Within DFT-PBE, As$_2$OSi$_2$ (#139) is found to have a lattice constant a of 4.659 angstrom, a c-axis lattice parameter of 10.17 angstrom, a theoretical density of 3.341 g/cm^3 and a ⟨d$_{NN}$⟩ of 1.982 angstrom.
Cu$_9$Fe$_3$Nd$_2$P$_7$ (#174) was studied in DFT-PBE, where its lattice constant a equals 9.456 angstrom and its c-axis lattice parameter equals 3.863 angstrom.
Within PBE+U, Ba$_4$O$_8$TaV (#12) is found to have a lattice constant a of 5.752 angstrom, a unit-cell edge length b of 5.745 angstrom, a c-axis lattice parameter of 13.72 angstrom and an interaxial angle β in the conventional cell of 90.20 deg.
SnAsGe2 (Pmm2) (at 2 GPa) was studied in DFT-PBEsol, where its lattice constant a equals 5.316 angstrom, its unit-cell edge length b equals 5.341 angstrom, its c-axis lattice parameter equals 2.860 angstrom, its theoretical density equals 6.931 g/cm^3, its ⟨d$_{NN}$⟩ equals 2.733 angstrom and its distance from germanium to the closest atom in its first coordination shell equals 2.710 angstrom.